{"compound": "Sc(CH3CH(CH2)CH3)Cp2 adsorbed on Al/Sc-terminated Al3Sc(111)", "method": "rev-vdW-DF2", "remark": "a pose with a barely broken bond is lower; some starts fell apart, so it may be short-lived", "scandium–hydrogen bond length in the adsorbate [Å]": 2.17, "largest C-C bond length inside the adsorbate [Å]": 1.54}